CsC2N2I3 (space group Pmmn), O substituting for N, 1 in 8; DFT (r2SCAN); total spin moment per cell: 1 μB; maximum local spin moment: 0.433 μB
Ta2NbVN4 (space group P-6m2), B substituting for N (next to 3 Ta and 3 V), 1 in 16; WC (remark: doubtful); total spin moment per cell: 0.212 μB; maximum local spin moment: 0.059 μB
Ca3MnNiO6 (space group R-3c, #167), neutral native oxygen interstitial (O_i), 44-atom cell; r2SCAN+rVV10 (remark: not the ground state); total spin moment per cell: 20 μB; maximum local spin moment: 2.555 μB
Ga2Al2P3As (space group P1, #1), neutral antisite gallium on the phosphorus sublattice (Ga_P) (site 6 of 6), 32-atom cell; mTASK (remark: doubtful: the moment doesn't fit the electron count, so bands are partly filled on this k-mesh); total spin moment per cell: 1.333 μB; maximum local spin moment: 0.286 μB
Ni2GeO4 (space group Fd-3m), Ta substituting for Ni, 1 in 8; DFT-PBEsol (remark: doubtful: the moment doesn't fit the electron count, so bands are partly filled on this k-mesh); total spin moment per cell: 11.37 μB; maximum local spin moment: 1.501 μB
RbGeVCl6 (space group P312, #149), neutral helium in an interstitial position (He_i), 27-atom cell; DFT (r2SCAN); total spin moment per cell: 6 μB; maximum local spin moment: 2.077 μB
CdInGaO4 (space group Cm, #8), nitrogen replacing oxygen (N_O) (next to 2 Cd, 1 Ga and 1 In), 1 in 16; Hartree-Fock; total spin moment per cell: 1 μB; maximum local spin moment: 0.791 μB
Ag2BiO3 (space group Pnn2, #34), bromine replacing oxygen (Br_O) (site 1 of 3), 1 in 12; DFT-PBEsol; total spin moment per cell: 0.921 μB; maximum local spin moment: 0.129 μB